Computed values

The vacancy–In complex (v_O–In_Ga) in monoclinic Ga₂O₃ (charge state +1, S = 1/2, at the Ga site coordinated by 4 O (average distance 1.84 Å) and the O site coordinated by 3 Ga (average distance 1.91 Å), approximately Cs symmetry) was studied in DD-PBE0 on HSE06 geometries (remark: this charge is never the stable one), where its sum of Ga atomic spin populations equals 0.17 electrons, its sum of In atomic spin populations equals 0.44 electrons and its sum of O atomic spin populations equals 0.39 electrons.